Simulation summary

## Mg1 Mo2 O7 (C2)
derived from AFQMC on cohesion (with the RPA's size correction) results
cohesive energy gain due to electron correlation: 3.01 eV atom⁻¹